First-principles data

Within DFT-LDA, SnSi2Ge3 (space group #36) is found to have an energy of formation of 0.04 eV/atom.
S on the N site (SN) (site 2 of 3) in Hf2Ti4C3N3 (space group #5) (1 in 9) was studied in PET-MAD-S 1.6 (machine-learned potential), where its substitution energy equals 1.78 eV.
Au on the Mg site (AuMg) (site 3 of 5) in Mg5ZnO6 (space group #38) (1 in 20) was studied in PBEsol+D3(BJ), where its computed widest gap near the Fermi level equals 0.800 eV and its computed gap between filled and empty levels equals 0.353 eV.
δ-WN (space group P-6m2) was studied in r2SCAN meta-GGA, where its density of states within about 0.4 eV of the Fermi level equals 0.495 states/eV per atom.